{"formula": "amorphous SiO2 structure of typical density obtained via bond-switching moves", "case": "reaction Si-O + HBr → Si-Br + H-O of one molecule with one Si-O bond, at one 1.63 Å bond picked for a low product, with the attacked Si bonded to 4 O, and the leaving O to 2 Si at an angle of 133° to the bond", "xc": "transition-state theory on r2SCAN+rVV10", "remark": "not checked against measurements; the glass is a bond-switching model; rough, as the saddle's unstable mode wasn't resolved; no tunnelling or back reaction", "log10 of the frequency factor in s⁻¹ at 25 °C, zero-point term included": 11.2, "common logarithm of the rate constant in s⁻¹ at T = 400 °C, given a molecule neighboring the bond": 3.2, "common logarithm of the rate per bond in s⁻¹ at sorption equilibrium with 1 bar of gas at 400 °C": -0.3, "log10 of the frequency factor in s⁻¹ at 400 °C, zero-point term included": 11.4, "common logarithm of the rate constant in s⁻¹ at T = 900 °C, given a molecule neighboring the bond": 6.7, "common logarithm of the rate per bond in s⁻¹ at sorption equilibrium with 1 bar of gas at 900 °C": 2.1}
{"formula": "TeO2 in non-crystalline form", "case": "reaction Te-O + NH3 → Te-NH2 + H-O of one molecule with one Te-O bond, at one 2.12 Å bond picked for a low product, with the attacked Te bonded to 4 O, and the leaving O to 2 Te at an angle of 141° to the bond", "xc": "transition-state theory on r2SCAN+rVV10", "remark": "not checked against measurements; a learned potential made the glass; other bonds change too; the highest of 2 saddles; rough, as the saddle's unstable mode wasn't resolved; no tunnelling or back reaction", "log10 of the frequency factor in s⁻¹ at 25 °C, zero-point term included": 12.7, "common logarithm of the rate constant in s⁻¹ at T = 400 °C, given a molecule neighboring the bond": 12.3, "common logarithm of the rate per bond in s⁻¹ at sorption equilibrium with 1 bar of gas at 400 °C": -5.8, "log10 of the frequency factor in s⁻¹ at 400 °C, zero-point term included": 12.7, "common logarithm of the rate constant in s⁻¹ at T = 900 °C, given a molecule neighboring the bond": 12.5, "common logarithm of the rate per bond in s⁻¹ at sorption equilibrium with 1 bar of gas at 900 °C": -1.3}
{"formula": "GeSe in non-crystalline form", "case": "reaction Ge-Ge + CH3OH → Ge-OCH3 + H-Ge of one molecule with one Ge-Ge bond, at one 2.47 Å bond picked as typical, with the attacked Ge bonded to 2 Se and 2 Ge, and the leaving Ge to 2 Se and 2 Ge at angles of 91°, 102° and 151° to the bond", "xc": "transition-state theory on r2SCAN+rVV10", "remark": "not checked against measurements; a learned potential made the glass; no tunnelling or back reaction", "log10 of the frequency factor in s⁻¹ at 25 °C, zero-point term included": 14.8, "common logarithm of the rate constant in s⁻¹ at T = 400 °C, given a molecule neighboring the bond": -7.0, "common logarithm of the rate per bond in s⁻¹ at sorption equilibrium with 1 bar of gas at 400 °C": -10.5, "log10 of the frequency factor in s⁻¹ at 400 °C, zero-point term included": 13.4, "common logarithm of the rate constant in s⁻¹ at T = 900 °C, given a molecule neighboring the bond": 1.3, "common logarithm of the rate per bond in s⁻¹ at sorption equilibrium with 1 bar of gas at 900 °C": -4.0}
{"formula": "x = 1.75 composition of a-SiOₓ modeled by Si40O70", "case": "reaction Si-Si + HBr → Si-Br + H-Si of one molecule with one Si-Si bond, at one 2.35 Å bond picked as typical, with the attacked Si bonded to 3 O and 1 Si, and the leaving Si to 3 O and 1 Si at angles of 106°, 109° and 117° to the bond", "xc": "transition-state theory on r2SCAN+rVV10", "remark": "not checked against measurements; the glass is a bond-switching model; other bonds change too; no tunnelling or back reaction", "log10 of the frequency factor in s⁻¹ at 25 °C, zero-point term included": 12.2, "common logarithm of the rate constant in s⁻¹ at T = 400 °C, given a molecule neighboring the bond": -2.1, "common logarithm of the rate per bond in s⁻¹ at sorption equilibrium with 1 bar of gas at 400 °C": -8.4, "log10 of the frequency factor in s⁻¹ at 400 °C, zero-point term included": 12.1, "common logarithm of the rate constant in s⁻¹ at T = 900 °C, given a molecule neighboring the bond": 3.9, "common logarithm of the rate per bond in s⁻¹ at sorption equilibrium with 1 bar of gas at 900 °C": -2.5}